First-principles data

formula  symmetry  system  theory  result
monoclinic BaCuB2O5  C2, no. 5  -  r²SCAN+U  calculated minimum vertical gap between the valence and conduction bands 2.59 eV
tetragonal Ba2YFe3O8  P4/mmm, no. 123  (100) surface plane  r²SCAN  VBM depth below vacuum 4.39 eV
NbCuGe  P4/nmm  -  r²SCAN  G 83 GPa; Young's modulus (Y) 216 GPa
orthorhombic Mn2FeGe3  Cmmm, no. 65  -  r²SCAN  G 84 GPa; Young's modulus (Y) 206 GPa